First-principles data

| compound | symmetry | case | method | remark | ΔE_sub [eV] |
|---|---|---|---|---|---|
| ScCuIn | P63/mmc | Hf substituting for Sc, 1 in 12 | HSE06 | - | 0.78 |
| Au2CuIn2Sn | P-4m2 | Cd substituting for In (4-fold site), 1 in 8 | BEEF-vdW | doubtful: it includes the strain energy of another functional's geometry | 0.14 |
| BaPtN | P42/mmc | Pb substituting for Pt, 1 in 8 | PET-OMAD-S (machine-learned potential) | - | 2.86 |
| As₃Ga₄In₂Sb₃ | P31m, trigonal | aluminum at the indium position, substituted fraction x = 1/6 | PBEsol | - | -0.22 |
| CdSe₃Zn₂ | P3m1, trigonal | aluminum at the zinc position (site 1 of 2), substituted fraction x = 1/8 | LDA | doubtful: it includes the strain energy of another functional's geometry | 0.64 |
| Mg3Ru2Ga3 | P-62m | Co substituting for Ru, 1 in 6 | HSE06 | - | 1.33 |
| ordered Hf₀.₇₅Ti₀.₂₅Al₂ | R3m, rhombohedral | niobium at the hafnium position (next to 12 Al, 1 Hf and 3 Ti), substituted fraction x = 1/12 | PBEsol | - | 0.62 |
| Ga₂InP₃ | P3m1, trigonal | cadmium at the gallium position (site 3 of 4), substituted fraction x = 1/12 | PET-MAD-S 1.6 (machine-learned potential) | - | 1.01 |
| Ge8Si5C3 | Cm | As substituting for Si (site 1 of 5), 1 in 15 | HSE06 | doubtful: it includes the strain energy of another functional's geometry | 0.63 |
| ordered In₀.₈₇₅Ga₀.₁₂₅As₀.₈₇₅Sb₀.₁₂₅ | Cm, monoclinic | cadmium at the indium position (site 1 of 5), substituted fraction x = 1/14 | AM05 | doubtful: it includes the strain energy of another functional's geometry | 0.76 |
| Ir₃Zn₇ | P1̄, triclinic | mercury at the zinc position (site 4 of 4), substituted fraction x = 1/21 | vdW-DF-cx | doubtful: it includes the strain energy of another functional's geometry | 0.94 |
| GaHf₅ | Cmmm, orthorhombic | germanium at the gallium position, substituted fraction x = 1/6 | r2SCAN | - | -0.10 |
| Co₃CuPd₂Se₈ | R3m, rhombohedral | bismuth at the palladium position (4-fold site), substituted fraction x = 1/4 | r2SCAN+SOC | doubtful: it includes the strain energy of another functional's geometry | 1.62 |
| Si₄VW | P4/mmm, tetragonal | gallium at the silicon position (next to 5 Si, 1 V and 4 W), substituted fraction x = 1/16 | r2SCAN-L | doubtful: it includes the strain energy of another functional's geometry | 0.71 |
| Ag₃F₇Si | Cm, monoclinic | gold at the silver position (3-fold site), substituted fraction x = 1/9 | LDA | doubtful: it includes the strain energy of another functional's geometry | 1.26 |
| molybdenum diphosphide (MoP₂) | Cmc2₁, orthorhombic | aluminum at the molybdenum position, substituted fraction x = 1/12 | HSE06 | - | 2.95 |